* trigonal HfTa$_{3}$C$_{2}$As$_{2}$ (space group P3m1): DFT-LDA density of electronic states g(E) within roughly 0.4 eV on either side of the Fermi level 0.264 states/eV per atom
* hexagonal Nb$_{2}$CrFe$_{3}$ (space group P6$_{3}$/mmc): r2SCAN meta-GGA (remark: doubtful) transverse elastic wave velocity in the polycrystal 3.282 km/s, Debye temperature (elastic) 453.3 K
* YCu4P2 (space group P42/mnm), neutral Y vacancy, 28-atom cell: r2SCAN meta-GGA density of electronic states g(E) within roughly 0.4 eV on either side of the Fermi level 0.221 states/eV per atom
* Sr6Sb3O2, (101) film, about 15 Å thick (on the ordered crystal's own axes), with C for the outermost O: HSEsol calculated band gap 0.00 eV
* rhombohedral KLuO$_{2}$ (space group R$\bar{3}$m), neutral lutetium on the potassium site, 28-atom cell: HSE06 hybrid DFT calculated maximum bandgap in the neighbourhood of the Fermi energy 3.772 eV, calculated ε(lowest unoccupied) − ε(highest occupied) 0.248 eV, net spin magnetic moment per cell 1.998 μ_B, largest atomic spin magnetic moment 0.738 μ_B
* tetragonal AgAlO$_{2}$ (space group I$\bar{4}$2d), (110) facet, 5.2 Å film: DFT-LDA E$_{vac}$ − E$_{VBM}$ 6.00 eV
* orthorhombic Cs$_{2}$AuAs (space group Cmcm): r2SCAN meta-GGA directionally averaged hole effective mass (harmonic mean) 0.982 mₑ, VRH shear modulus G 5.81 GPa, E$_{VRH}$ 15.71 GPa, Poisson's ratio (Voigt–Reuss–Hill average) 0.352, polycrystalline longitudinal elastic wave velocity v$_{l}$ 2.058 km/s, transverse elastic wave velocity in the polycrystal 0.982 km/s
* cubic LiBC$_{4}$N$_{4}$ (space group P$\bar{4}$3m), germanium-for-boron substitution, 1 in 4: AM05 net spin magnetic moment per cell 1 μ_B, largest atomic spin magnetic moment 0.032 μ_B
* cubic Fe$_{3}$As (space group Pm$\bar{3}$m): r2SCAN+rVV10 (remark: doubtful) compression modulus 161 GPa
* Ta3NbSe8 (space group P-3m1): rVV10 average volume per atom 22.9 A^3/atom
* tetragonal Sc$_{2}$LiAl$_{2}$ (space group P4/mbm): r2SCAN meta-GGA density of electronic states g(E) within roughly 0.4 eV on either side of the Fermi level 0.700 states/eV per atom
* tetragonal Ag$_{3}$Sn (space group I4/mmm), (100) facet, 4.2 Å film: MS0 calculated band gap 0.00 eV; vs measured: bulk Ag3Sn (Pmmn): band gap 0 eV (a metal, no gap)
* trigonal CsScCdCl$_{6}$ (space group P312), neutral chlorine monovacancy, 27-atom cell, from the pure elements: r2SCAN+D3(BJ) (remark: doubtful: the cell's symmetry or starting geometry may have kept it from a lower structure) E$_{f}$ 4.23 eV
* Pd2PtGe2 (space group Cmc21), (010) surface, 20.4 Å film: HSE06 hybrid DFT calculated band gap 0.00 eV
* HfPtNiIn (space group F-43m): HSE06 hybrid DFT (remark: doubtful: it includes the strain energy of another functional's geometry) formation enthalpy -0.74 eV/atom
* orthorhombic CuSiO$_{3}$ (space group Pmma): GAM (remark: not the ground state) largest atomic spin magnetic moment 0.605 μ_B